Calculated properties

## Eu4Sb2O [I4/mmm, No. 139], +2.4% (001) biaxial strain, out-of-plane dimension fixed
HSE06 results
calculated band gap: 0.00 eV

## C10H8Br2Fe [P2_1, No. 4]
HSE12s results
calculated band gap: 5.43 eV

## zinc blende Si0.5Ge0.5 [F-43m, No. 216], -1% uniaxial strain parallel to [001]
r²SCAN results
calculated band gap: 0.62 eV
observed: Si0.5Ge0.5 (alloy, amorphous): optical gap = 1.43 eV (film, hydrogenated a-Si,Ge:H, about 50 at.% Ge, magnetron sputtered, Tauc plot)

## Ba4Sr6NiPd [Pmmm, No. 47]
PBEsol results
calculated band gap: 0.00 eV

## CaInNO [Pca2_1, No. 29], cell parameters taken from CaGaNO
HSE06 results
calculated band gap: 2.59 eV

## NaYSSe [R3m, No. 160], [0001]–[1-100] shear strain: +1.5%
DD-r2SCANH results
calculated band gap: 3.41 eV

## Li6Bi2SC4O16 [Fd-3, No. 203]
TM results
calculated band gap: 0.00 eV

## BaAg2TiSSe3 [Cm, No. 8]
PBEsol results
calculated band gap: 0.24 eV

## MnAu3Ga [P2_1/m, No. 11], FM
PBEsol results
calculated band gap: 0.00 eV

## WRuIr2O8 [Cmm2, No. 35], +3% uniaxial strain parallel to [100]
SCAN results
calculated band gap: 0.00 eV

## Sr2Ca4SeTe5 [C2/m, No. 12], +2% uniaxial strain parallel to [010]
MS0 results
calculated band gap: 2.09 eV

## PbSn4HgSe6 [P2/m, No. 10]
LAK results
calculated band gap: 0.00 eV

## Ta2W3Ti2 [R-3m], on the lattice of Ta2W3Mo2
optB88-vdW results
calculated band gap: 0.00 eV

## LiCdInTe2Se [P1, No. 1], P1 ordered phase, 56% dissimilar pairs
GW (G0W0 from HSE06) results
calculated band gap: 2.09 eV

## CrPt4Ni3 [I4/mmm, No. 139], -1.2% uniaxial strain parallel to [001]
HISS results
calculated band gap: 0.00 eV

## L12 PdCu3 [Pm-3m], +1.5% uniaxial strain along [110]
LDA results
calculated band gap: 0.00 eV
observed: unstrained PdCu3 (Fm-3m): band gap = 0 eV (a metal, no gap)

## Nb3B4 [Immm, No. 71], +2% (100) biaxial strain, out-of-plane dimension fixed
PBEsol results
calculated band gap: 0.00 eV
observed: unstrained Nb3B4 (Immm): band gap = 0 eV (metallic, no gap)

## InGaAl5P7 [R3m, No. 160], +2% (0001) biaxial strain, out-of-plane dimension fixed
revPBE0 results
calculated band gap: 2.76 eV

## Cu2ZnSiS2Se2 [Fmm2, No. 42]
HLE16 results
calculated band gap: 1.79 eV

## CaSc2Pt3 [P4/mmm, No. 123], +1.5% uniaxial strain parallel to [001]
r²SCAN results
calculated band gap: 0.00 eV

## GaAl2BSb4 [Imm2, No. 44]
MS2 results
calculated band gap: 0.00 eV

## Bi2TeO6 [Cmce], -3% biaxial strain in the (100) plane
HSE06 results
calculated band gap: 2.89 eV

## AgCu2Al [Pm, No. 6], uniaxial [010] strain of +2.4%, laterally clamped
rSCAN results
calculated band gap: 0.00 eV

## SiBiSe3 [R-3, No. 148]
optPBE-vdW results
calculated band gap: 0.76 eV

## Ti3Mo4 [I4/mmm, No. 139]
r2SCAN+SOC results
calculated band gap: 0.00 eV

## ordered Zn0.5Hg0.5S0.25Se0.75 [R3m, No. 160], cell parameters taken from Cd2Hg2SSe3
HSE06 results
calculated band gap: 0.38 eV

## Ta8Pt [I4/mmm]
WC results
calculated band gap: 0.00 eV

## gold(III) chloride [P2_1/c, No. 14], [001]–[010] shear strain: +3%
OFR2 results
calculated band gap: 1.21 eV

## CaMgZn2Se4 [Amm2]
DD-r2SCANH results
calculated band gap: 3.27 eV

## BaSrCaFeS6 [P42/mmc]
HISS results
calculated band gap: 0.00 eV

## Rb3TaSeTe3 [R3m, No. 160], cell parameters taken from K3TaSeTe3
MVS results
calculated band gap: 1.98 eV

## IrGa [P6_3/mmc, No. 194]
HSE06 results
calculated band gap: 0.00 eV